Computed values

Ge3 O8 W1 (Immm, #71); PET-OMAD-S (machine-learned potential) (remark: doubtful: the cell and its end members may not have kept one structure); energy of mixing ΔE_mix (reference states: GeO2 and WO2, both in space group P42/mnm) 90.61 meV per atom
Ge1 O4 W1 (I4_1md, #109); DFT-PBEsol (remark: doubtful: the cell and its end members may not have kept one structure); energy of mixing ΔE_mix (reference states: GeO2 and WO2, both in space group P42/mnm) 110.2 meV per atom